Crystal	Symmetry	System	Method	Result	observed
Si5C(100) surface	Imm2	5.3 Å film	PBEsol	work function Φ 5.14 eV	-
wurtzite InP	P63mc	(10-10) surface, 14.4 Å film	PBE	electron affinity (EA) 4.46 eV	InP (F-43m): electron affinity = 4.4 eV (approximate value)
GeSi2N4(010) surface	P2_1/m	4.5 Å film	PET-OMAD-S (machine-learned potential)	surface energy per unit area 2.66 J m-2	-
Pt3CuAl8	Cmmm	point defect Sn_Al (next to 4 Pt), 1 in 16	optB88-vdW	density of states N(E) averaged over approximately EF ± 0.4 eV 0.368 states/eV per atom	-